HSE06 gives a (001)-oriented surface of P2 Ru4 Y1 [No. 136] (3.7 Å film) an electronic DOS in a window of about ±0.2 eV centered on the Fermi energy of 0.746 states/eV per atom.
r²SCAN predicts that a (100)-oriented surface of Co3 Pd2 Pt1 [No. 12] (16.4 Å film) has an electronic DOS in a window of about ±0.2 eV centered on the Fermi energy of 0.886 states/eV per atom, a spin polarization near EF of -70.39 % and a maximum site-projected spin moment of 2.196 μ_B.
HISS predicts that a (101̄0) slab of C3 Nb4 V2 (about 9 Å thick ({11-20} on the underlying hexagonal axes), with Hf for the outermost Nb) has an electronic DOS in a window of about ±0.2 eV centered on the Fermi energy of 0.354 states/eV per atom.
vdW-DF3-opt1 gives Co1 Mo4 Ta5 [No. 123] an electronic DOS in a window of about ±0.2 eV centered on the Fermi energy of 0.707 states/eV per atom.
HSE06 gives a (100)-oriented surface of Mo3 Nb1 W1 [No. 107] (6.3 Å film) an electronic DOS in a window of about ±0.2 eV centered on the Fermi energy of 0.698 states/eV per atom.
rVV10 predicts that Pt1 Se3 Te1 V1 [No. 6] has an electronic DOS in a window of about ±0.2 eV centered on the Fermi energy of 0.327 states/eV per atom, a spin polarization near EF of 48.63 % and a maximum site-projected spin moment of 1.115 μ_B.
r²SCAN gives the (110) surface of MoRu2Al [P4/mmm] (4.2 Å film) an electronic DOS in a window of about ±0.2 eV centered on the Fermi energy of 0.718 states/eV per atom.
r²SCAN predicts that a (101)-oriented surface of Pd4 Pt5 Ru1 [No. 123] (10.8 Å film) (remark: doubtful) has an electronic DOS in a window of about ±0.2 eV centered on the Fermi energy of 1.642 states/eV per atom.
AM05 gives a (001)-oriented surface of Ca8 In2 Pt1 [No. 12] (20.2 Å film) an electronic DOS in a window of about ±0.2 eV centered on the Fermi energy of 0.896 states/eV per atom.
LDA (VWN) gives a (010)-oriented surface of Ir2 Ni1 [No. 71] (12.9 Å film) an electronic DOS in a window of about ±0.2 eV centered on the Fermi energy of 1.287 states/eV per atom.
PBEsol predicts that the (11-20) surface of ZrNb2MoN4 [P3m1] (6.0 Å film) has an electronic DOS in a window of about ±0.2 eV centered on the Fermi energy of 0.605 states/eV per atom.
r²SCAN predicts that a (110)-oriented surface of Al1 Ir2 Zn1 [No. 225] (12.7 Å film) (remark: doubtful) has an electronic DOS in a window of about ±0.2 eV centered on the Fermi energy of 0.463 states/eV per atom.
HSE06 predicts that the (110) surface of Cr3Pd2 [I4/mmm] (7.8 Å film) has an electronic DOS in a window of about ±0.2 eV centered on the Fermi energy of 0.634 states/eV per atom.
PBEsol gives As1 Sn3 Te2 [No. 12] (remark: doubtful: it relaxed to a cell whose proportions differ from the given one's by over 8%) an electronic DOS in a window of about ±0.2 eV centered on the Fermi energy of 0.484 states/eV per atom.
PBEsol predicts that the (001) surface of CdSn4Se5 [I4/mmm] (14.7 Å film) has an electronic DOS in a window of about ±0.2 eV centered on the Fermi energy of 0.145 states/eV per atom.
PBEsol gives a (101)-oriented surface of Ag1 Sr5 Zn4 [No. 123] (11.2 Å film) an electronic DOS in a window of about ±0.2 eV centered on the Fermi energy of 0.727 states/eV per atom.
HSE06 predicts that a (010) slab of Ba1 Ga2 Si2 Sr2 (about 12 Å thick (on the ordered crystal's own axes), with Ca for the outermost Ba) has an electronic DOS in a window of about ±0.2 eV centered on the Fermi energy of 0.359 states/eV per atom.
PBEsol predicts that a (010)-oriented surface of Nb1 Pd2 [No. 71] (9.8 Å film) has an electronic DOS in a window of about ±0.2 eV centered on the Fermi energy of 0.882 states/eV per atom.
WC predicts that SrPt2Ge [P63/mmc] has an electronic DOS in a window of about ±0.2 eV centered on the Fermi energy of 0.477 states/eV per atom.
HSE06 gives a (100) slab of Ge1 Ru2 Ta1 (about 8 Å thick (on the ordered crystal's own axes), with Fe for the outermost Ru) an electronic DOS in a window of about ±0.2 eV centered on the Fermi energy of 0.415 states/eV per atom, a spin polarization near EF of -10.98 % and a maximum site-projected spin moment of 2.821 μ_B.
r²SCAN+D3(BJ) predicts that the (001) surface of CaPd4P2 [P42/mnm] (5.5 Å film) (remark: doubtful) has an electronic DOS in a window of about ±0.2 eV centered on the Fermi energy of 0.728 states/eV per atom.
r²SCAN predicts that NbMo [Fd-3m] has an electronic DOS in a window of about ±0.2 eV centered on the Fermi energy of 0.630 states/eV per atom and a mean Fermi velocity ⟨vF⟩ of 7.800 10⁵ m/s.
HSE06 predicts that Mg1 Mo1 Zr2 [No. 123] has an electronic DOS in a window of about ±0.2 eV centered on the Fermi energy of 0.729 states/eV per atom and a mean Fermi velocity ⟨vF⟩ of 3.872 10⁵ m/s.
LDA gives Cr2 Mn3 V1 [No. 123] an electronic DOS in a window of about ±0.2 eV centered on the Fermi energy of 1.405 states/eV per atom.
HISS gives the (100) surface of Nb3MoCN2 [Immm] (10.9 Å film) an electronic DOS in a window of about ±0.2 eV centered on the Fermi energy of 0.300 states/eV per atom.
PBEsol gives a (110)-oriented surface of Au2 Ni1 [No. 139] (6.0 Å film) (remark: doubtful) an electronic DOS in a window of about ±0.2 eV centered on the Fermi energy of 1.463 states/eV per atom.
PBEsol gives the (100) surface of MgZr3N4 [I4/mmm] (9.0 Å film) an electronic DOS in a window of about ±0.2 eV centered on the Fermi energy of 0.160 states/eV per atom.
PBEsol gives the (11-20) surface of Ru2CoAl3 [P-3m1] (10.4 Å film) an electronic DOS in a window of about ±0.2 eV centered on the Fermi energy of 0.849 states/eV per atom, a spin polarization near EF of -28.34 % and a maximum site-projected spin moment of 0.734 μ_B.
PBEsol+SOC gives Co4 Ni1 [No. 71] an electronic DOS in a window of about ±0.2 eV centered on the Fermi energy of 1.111 states/eV per atom, a maximum site-projected spin moment of 1.634 μ_B and a maximum absolute m_orb over all atomic sites of 0.076 μ_B.
r²SCAN predicts that MnPdTe4 [C2/m] has an electronic DOS in a window of about ±0.2 eV centered on the Fermi energy of 0.430 states/eV per atom, a spin polarization near EF of 27.20 % and a maximum site-projected spin moment of 3.769 μ_B.
r²SCAN+SOC predicts that As1 C2 Sn1 Ta4 [No. 187] has an electronic DOS in a window of about ±0.2 eV centered on the Fermi energy of 0.350 states/eV per atom.
HSE06 predicts that a (101̄0) slab of Au3 Rh2 Y3 (about 12 Å thick (on the ordered crystal's own axes), with Ru for the outermost Rh) has an electronic DOS in a window of about ±0.2 eV centered on the Fermi energy of 0.361 states/eV per atom.